DFT results

LDA predicts that In2BaO4 in Fd-3m has an orientationally averaged electronic relative permittivity ε_r,∞ of 4.413, an isotropically averaged refractive index n(λ → ∞) of 2.101 and a birefringence n_∥ − n_⊥ relative to the optic axis of 0.000.